Calculated properties

PdMn4Ca [Cmc21, No. 36] was studied in PBE, where its total magnetic moment per atom equals 0.0 μB/atom.

AlGaAsSb [P3m1, No. 156] (under biaxial strain of +1% in the (0001) plane) was studied in PET-OMAD-S (machine-learned potential), where its strain energy equals 1.924 meV atom⁻¹ and its mean in-plane stress σ∥ (positive = tensile) equals 1.197 GPa.

GeO [Pnma] was studied in rev-vdW-DF2, where its theoretical energy gap equals 1.4 eV.

Within PBE, CrZrO2 [P-6, No. 174] is found to have an electronic density of states near the Fermi level (within about 0.4 eV) of 0.645 states/eV per atom, a spin polarization near the Fermi level of 53.27 % and a maximum local spin moment of 2.901 Bohr magnetons.